- SnNi<sub>2</sub>Te<sub>2</sub> [P6<sub>3</sub>/mmc, hexagonal], freestanding sheet, 2 layers: PBEsol+DMFT max. long-lived d moment (PM state) 0.075 μ_B, maximum instantaneous local moment of a d shell 0.982 μ_B, mass enhancement m*/m 1.184
- UCs<sub>2</sub>O<sub>4</sub> (100) [I4/mmm, tetragonal], 6.6 Å film: r2SCAN+D3(BJ)-ATM E<sub>vac</sub> − E<sub>CBM</sub> 2.50 eV
- AgLaS<sub>2</sub>O<sub>8</sub> [P-3m1, trigonal]: WC E<sub>form</sub> -1.79 eV per atom
- TaSiP (100) [P4/nmm, tetragonal], 5.1 Å film: HISS (remark: doubtful: it includes the strain energy of another functional's geometry) E<sub>surf</sub> 2.55 J m-2
- Ga<sub>7</sub>P<sub>6</sub>As [Cm, monoclinic], neutral As-on-P antisite (site 6 of 6), 28-atom cell: RS-DDH calculated largest spacing between adjacent energy levels near the Fermi level 1.986 eV, calculated energy gap between occupied and unoccupied states 1.986 eV
- IrRhSrGe<sub>2</sub> [I-4m2, tetragonal], neutral vacant Ge site, 25-atom cell: DFT-HSE06 average DOS within approximately ±0.4 eV of the Fermi level 0.308 states/eV per atom
- BiCa<sub>2</sub>SbO<sub>6</sub> [R3, rhombohedral], substitutional Hf on the Bi site, 1 in 4: PET-OMat-S (machine-learned potential) energy of substitution -5.76 eV
- Ga<sub>2</sub>MnO<sub>4</sub> [I-4, tetragonal], substitutional Sn on the Ga site (site 2 of 2), 1 in 10: DFT-r2SCAN (remark: doubtful: the moment doesn't fit the electron count, so bands are partly filled on this k-mesh) net magnetic moment of the simulation cell (spin only) 25.04 μ_B, largest atomic spin magnetic moment 4.239 μ_B
- Ga<sub>5</sub>InTe<sub>4</sub>S<sub>2</sub> [Cm, monoclinic], freestanding sheet, 1 layer: r2SCAN+D4 (remark: doubtful) E<sub>vac</sub> − E<sub>CBM</sub> 3.71 eV
- IrSr<sub>2</sub> [Fm-3m, cubic]: r2SCAN+D3(BJ)-ATM average DOS within approximately ±0.2 eV of the Fermi level 0.879 states/eV per atom, average v<sub>F</sub> 3.579 10⁵ m/s
- Pb<sub>4</sub>SSe<sub>2</sub>Te [P2/m, monoclinic], neutral Te-on-Pb antisite (next to 1 S, 3 Se and 2 Te), 32-atom cell, from the pure elements: SevenNet-0 (machine-learned potential) E<sub>form</sub> 1.37 eV
- HgSnSe<sub>2</sub> [R3m, rhombohedral]: DFT (LDA) frequency of the lowest Γ-point optical mode (negative values denote imaginary frequencies) 26.65 cm⁻¹
- ZrTiPdIn [P4mm], (110) surface, 6.4 Å film: DFT-PBEsol calculated bandgap 0.00 eV
- GaAl<sub>3</sub>Au<sub>4</sub>Zr<sub>4</sub> [P-43m, cubic]: DFT-PBEsol K<sub>0</sub> 129 GPa
- IrKS<sub>2</sub> (11-20) [P-3m1, trigonal], 14.7 Å film: DFT-r2SCAN E<sub>surf</sub> 0.91 J m-2
- AlTlFr<sub>2</sub>F<sub>6</sub> (110) [Fm-3m, cubic], 6.4 Å film: HISS calculated bandgap 6.50 eV
- TiGeO<sub>4</sub> (100) [I-4m2, tetragonal], 3.7 Å film: DFT-r2SCAN E<sub>surf</sub> 0.77 J m-2
- Ni<sub>2</sub>Ge<sub>3</sub>O<sub>8</sub> (100) [C2/m, monoclinic], 14.1 Å film: DFT-r2SCAN ionisation energy 5.54 eV
- AlCo<sub>4</sub>Mn<sub>3</sub> [I4/mmm, tetragonal]: DFT-PBEsol length of lattice vector a 3.965 Å, cell parameter along the c axis 11.30 Å
- Co<sub>2</sub>PdPt<sub>3</sub>Si<sub>6</sub> [Pmm2, orthorhombic]: SOGGA V/N 13.0 A^3/atom
- TaTlRa<sub>2</sub>O<sub>6</sub> (110) [Fm-3m, cubic], 12.0 Å film: DFT-r2SCAN (remark: doubtful: the cell isn't fully relaxed) E<sub>vac</sub> − E<sub>CBM</sub> 4.91 eV
- SnZrHf (10-10) [P-62m, hexagonal], 6.7 Å film: r2SCAN+SOC (remark: doubtful: it includes the strain energy of another functional's geometry) E<sub>surf</sub> 1.93 J m-2
- Ti<sub>6</sub>CSb<sub>2</sub> (101) [Fm-3m, cubic], 19.1 Å film: DFT-PBEsol E<sub>surf</sub> 1.52 J m-2
- Pd3AuP8 [R-3], S substituting for P (next to 1 P and 3 Pd), 12.5% S: DFT-HSE06 average DOS within approximately ±0.4 eV of the Fermi level 0.298 states/eV per atom